Calculated properties

r2SCAN+rVV10 run on hexagonal Ra2SrAg3Sb3 in P6322, No. 182 finished: magnetic moment = 0.00 Bohr magnetons per atom
r²SCAN run on Cs3Co4O12 in P-6m2 finished: magnetic moment = 0.47 Bohr magnetons per atom
r2SCAN+rVV10 run on tetragonal Li2MnSe2 in P-42m, No. 111 finished: magnetic moment = 0.00 Bohr magnetons per atom
GGA-PBE run on cubic NiGa in P213, No. 198 finished: magnetic moment = 0.00 Bohr magnetons per atom
r2SCAN+rVV10 run on orthorhombic UNpO2F4 in Pmc21, No. 26 finished: magnetic moment = 0.62 Bohr magnetons per atom
GGA-PBE run on Rb3ScBr6 in P-31c finished: magnetic moment = 0.00 Bohr magnetons per atom
r2SCAN+rVV10 run on monoclinic ScZr2Br2Cl5 in C2, No. 5 finished: magnetic moment = 0.00 Bohr magnetons per atom
GGA-PBE run on Mn2TiSi in Fm-3m finished: magnetic moment = 0.49 Bohr magnetons per atom
r2SCAN+U+rVV10 run on tetragonal Mn2OI2 in I4/mmm, No. 139 finished: magnetic moment = 0.00 Bohr magnetons per atom
r2SCAN+U run on rhombohedral Mn2TiRuO6 in R-3, No. 148 (remark: the magnetic order is undecided) finished: magnetic moment = 0.00 Bohr magnetons per atom
r²SCAN run on CoIr2S4 in Fd-3m finished: magnetic moment = 0.00 Bohr magnetons per atom
GGA-PBE run on tetragonal KInS2 in I-42d, No. 122 finished: magnetic moment = 0.00 Bohr magnetons per atom
GGA-PBE run on orthorhombic bismuth selenochloride (BiSeCl) in Pnma, No. 62 finished: magnetic moment = 0.00 Bohr magnetons per atom
r2SCAN+U run on K2CrTcO6 in Fm-3m finished: magnetic moment = 0.00 Bohr magnetons per atom
HSE run on trigonal Zn4ThN4 in P-3m1, No. 164 finished: magnetic moment = 0.00 Bohr magnetons per atom
r²SCAN run on monoclinic Tl2BaF8 in C2/m, No. 12 finished: magnetic moment = 0.00 Bohr magnetons per atom